{"compound": "the reaction CH3N* → CH2N* + H* on N-terminated ε-TaN(10-11)", "method": "optB88-vdW//rev-vdW-DF2", "remark": "the same calculation in rev-vdW-DF2 missed its lab check", "transition-state energy relative to the adsorbed reactant [eV]": 0.85}
{"compound": "the reaction Ir(cyclo[CH2CHCHCHCHCH])* → Ir* + cyclo[CH2CHCHCHCHCH]* on Ir(211)", "method": "r2SCAN+rVV10//rev-vdW-DF2", "remark": "the same calculation in rev-vdW-DF2 missed its lab check; a lower path, on which other bonds change too, may exist", "transition-state energy relative to the adsorbed reactant [eV]": 0.91}